{"formula": "AgHg2GaTe4", "sg": "I-42m", "case": "-1.5% biaxial strain in the (001) plane", "xc": "HSE06 hybrid DFT", "calculated smallest valence-to-conduction band gap at the same k-point [eV]": 0.552, "E_strained − E_unstrained [meV atom⁻¹]": 2.222, "⟨σ∥⟩ (tension positive) [GPa]": -0.710}
{"formula": "GaPt₆Ge", "sg": "I4̄2m, tetragonal", "case": "+1.6% biaxial strain in the (001) plane", "xc": "r2SCAN meta-GGA", "near-Fermi-level density of states (DOS, window half-width ≈ 0.2 eV) [states/eV per atom]": 0.506, "E_strained − E_unstrained [meV atom⁻¹]": 4.585, "⟨σ∥⟩ (tension positive) [GPa]": 3.030}
{"formula": "La₂LuYO₆", "sg": "P3̄m1, trigonal", "xc": "r2SCAN meta-GGA", "V/N [A^3/atom]": 16.7}
{"formula": "Pd₅Mn", "sg": "Amm2, orthorhombic", "case": "+1.5% uniaxial strain along [100], other dimensions held", "xc": "DFT (PBEsol)", "near-Fermi-level density of states (DOS, window half-width ≈ 0.4 eV) [states/eV per atom]": 1.298, "largest local spin magnetic moment μ_spin [μ_B]": 3.943, "E_strained − E_unstrained [meV atom⁻¹]": 2.792, "uniaxial normal stress (compression negative) [GPa]": 4.028}
{"formula": "TaHf₂B₆", "sg": "P6/mmm, hexagonal", "xc": "r²SCAN-L", "formation energy per atom [eV atom⁻¹]": -0.87}
{"formula": "V2CoGa", "sg": "Immm", "xc": "optB86b-vdW", "calculated electronic band gap [eV]": 0.00}
{"formula": "GaCuCl₄", "sg": "I4̄, tetragonal", "xc": "HSE06 hybrid DFT", "formation energy per atom [eV atom⁻¹]": -1.07}
{"formula": "Fe₂Y₄Cd₃", "sg": "P2/m, monoclinic", "xc": "DFT (PBEsol)", "remark": "without LO-TO splitting", "top zone-centre optical mode [cm-1]": 293}
{"formula": "Mg₂Sn₂SSe₃", "sg": "P3m1, trigonal", "case": "on the lattice of Pb2Mg2SSe3", "xc": "DFT (PBEsol)", "orientationally averaged effective hole mass (harmonic average) [m_e]": 0.553}
{"formula": "Ta₂MgBa₃S₉", "sg": "P3̄m1, trigonal", "xc": "DFT (PBEsol)", "remark": "without LO-TO splitting", "top zone-centre optical mode [cm-1]": 468}
{"formula": "BiPd₂", "sg": "Cmc2₁, orthorhombic", "xc": "MACE-MPA-0 (machine-learned potential)", "V/N [A^3/atom]": 19.4}
{"formula": "ScGaO₃", "sg": "R3m, rhombohedral", "case": "on the lattice of GaAlO3", "xc": "DFT (PBEsol)", "remark": "without LO-TO splitting", "top zone-centre optical mode [cm-1]": 864}